Compound; Symmetry; Case; Theory; Result
Ga2SbBi; I-42d, no. 122; (1 1 0)-oriented surface, 4.5 Å thin film; DFT-PBE; "mean distance to the nearest neighbour 2.680 Å; distance between the film's outermost nuclei 3.000 Å; shortest distance between two atoms 2.649 Å"
Pb2SeTe; Pmc21; (110) surface, 9.5 Å film; DFT-PBEsol; "mean distance to the nearest neighbour 2.969 Å; distance between the film's outermost nuclei 6.426 Å; shortest distance between two atoms 2.859 Å"
Janus SnSSe; P3m1, no. 156; isolated sheet, N = 3 layers; r2SCAN+D3(BJ); "mean distance to the nearest neighbour 2.627 Å; height between the outermost atoms 15.25 Å; mean spacing of the layers 6.107 Å"
Ta3BrCl7; -; sheet; DFT-PBEsol; "mean distance to the nearest neighbour 2.469 Å; height between the outermost atoms 3.478 Å; lattice constant a 6.724 Å; mean distance from Br to its 2 nearest neighbours 2.725 Å; mean distance from Cl to its 2 nearest neighbours 2.456 Å"
PdNiSi2; Pmn2_1, no. 31; (1 0 0)-oriented surface, 5.1 Å thin film; DFT-PBE; "mean distance to the nearest neighbour 2.302 Å; distance between the film's outermost nuclei 3.433 Å; shortest distance between two atoms 2.248 Å"
Th2Cu; I4/mcm, no. 140; (1 0 1)-oriented surface, 11.1 Å thin film; DFT (r2SCAN); "mean distance to the nearest neighbour 2.910 Å; distance between the film's outermost nuclei 9.497 Å; shortest distance between two atoms 2.762 Å"
B1 aluminum nitride; -; (0 0 1)-oriented surface, 18.2 Å thin film; DFT (r2SCAN); "mean distance to the nearest neighbour 2.011 Å; distance between the film's outermost nuclei 16.23 Å; shortest distance between two atoms 1.992 Å"
Zr2Co2PSb; R3m, no. 160; (11-20)-oriented surface, 6.3 Å thin film; DFT-PBE; "mean distance to the nearest neighbour 2.427 Å; distance between the film's outermost nuclei 4.657 Å; shortest distance between two atoms 2.332 Å"
NbSiC2; R3m; (11-20) surface, 8.0 Å film; DFT-PBEsol; "mean distance to the nearest neighbour 1.902 Å; distance between the film's outermost nuclei 6.492 Å; shortest distance between two atoms 1.812 Å"
magnesium germanium nitride; P3m1, no. 156; (11-20)-oriented surface, 8.0 Å thin film; DFT-PBEsol; "mean distance to the nearest neighbour 1.867 Å; distance between the film's outermost nuclei 6.917 Å; shortest distance between two atoms 1.747 Å"
WC-type vanadium nitride; P-6m2, no. 187; (11-20)-oriented surface, 8.2 Å thin film; DFT-PBE; "mean distance to the nearest neighbour 1.996 Å; distance between the film's outermost nuclei 6.656 Å; shortest distance between two atoms 1.903 Å"
BiSbS3; R3m, no. 160; isolated sheet, N = 3 layers; PBE+D3(BJ); "mean distance to the nearest neighbour 2.734 Å; height between the outermost atoms 24.85 Å; mean spacing of the layers 9.144 Å"
Cd2ZnTe3; P3m1, no. 156; (11-20)-oriented surface, 6.9 Å thin film; DFT-PBE; "mean distance to the nearest neighbour 2.733 Å; distance between the film's outermost nuclei 5.101 Å; shortest distance between two atoms 2.620 Å"
tin monoxide; Pmn2_1, no. 31; isolated sheet, N = 2 layers; PBE+D3(BJ); "mean distance to the nearest neighbour 2.156 Å; mean spacing of the layers 5.778 Å"
Ca2ZnN2; I4/mmm; (110) surface, 10.0 Å film; DFT-PBEsol; "mean distance to the nearest neighbour 2.038 Å; distance between the film's outermost nuclei 7.634 Å; shortest distance between two atoms 1.825 Å"
Ga5P3As2; R3m, no. 160; (11-20)-oriented surface, 5.9 Å thin film; DFT-PBE; "mean distance to the nearest neighbour 2.387 Å; distance between the film's outermost nuclei 4.569 Å; shortest distance between two atoms 2.345 Å"
InGaO3; R-3, no. 148; (0001)-oriented surface, 9.4 Å thin film; DFT-PBEsol; "mean distance to the nearest neighbour 1.985 Å; distance between the film's outermost nuclei 7.191 Å; shortest distance between two atoms 1.908 Å"
InGa2Sb2Bi; P3m1, no. 156; (11-20)-oriented surface, 4.5 Å thin film; DFT-PBEsol; "mean distance to the nearest neighbour 2.665 Å; distance between the film's outermost nuclei 3.028 Å; shortest distance between two atoms 2.612 Å"
BaMoS3; P6_3/mmc, no. 194; (10-10)-oriented surface, 17.3 Å thin film; DFT-PBEsol; "mean distance to the nearest neighbour 2.580 Å; distance between the film's outermost nuclei 15.42 Å; shortest distance between two atoms 2.412 Å"
Co2FeSi; Fm-3m; (110) surface, 4.0 Å film; DFT-PBE; "mean distance to the nearest neighbour 2.375 Å; distance between the film's outermost nuclei 2.185 Å; shortest distance between two atoms 2.372 Å"
γ-TiCu; -; (0 0 1)-oriented surface, 11.7 Å thin film; DFT-PBEsol; "mean distance to the nearest neighbour 2.559 Å; distance between the film's outermost nuclei 9.853 Å; shortest distance between two atoms 2.524 Å"
Mg4S2SeTe; P3m1, no. 156; (11-20)-oriented surface, 6.3 Å thin film; DFT-PBEsol; "mean distance to the nearest neighbour 2.453 Å; distance between the film's outermost nuclei 5.049 Å; shortest distance between two atoms 2.362 Å"
delta-AuSn; -; (11-20)-oriented surface, 8.6 Å thin film; DFT (LDA); "mean distance to the nearest neighbour 2.775 Å; distance between the film's outermost nuclei 6.497 Å; shortest distance between two atoms 2.756 Å"
InYAl2N4; P3m1; (11-20) surface, 6.8 Å film; DFT-PBE; "mean distance to the nearest neighbour 1.930 Å; distance between the film's outermost nuclei 5.632 Å; shortest distance between two atoms 1.808 Å"